* AuSbSeTe in P3m1: PBE0 calculated E<sub>g</sub> 0.00 eV
* WS2, sheet, -1.5% biaxial strain in its plane: DFT (LDA) ionisation energy 5.88 eV
* Ba<sub>3</sub>Hf<sub>2</sub>SnO<sub>9</sub> in P4/mmm: MACE-MPA-0 (machine-learned potential) mean atomic volume 14.8 A^3/atom
* PdNi<sub>3</sub> in Cmmm, -1% uniaxial strain along [001]: DFT-PBE electronic DOS in a window of about ±0.2 eV centered on the Fermi energy 1.672 states/eV per atom, spin polarisation near the Fermi level -79.97 %, largest local magnetic moment (spin contribution) 0.748 μB, total energy per atom referenced to zero strain 0.874 meV/atom, uniaxial stress (+ tensile, − compressive) -2.194 GPa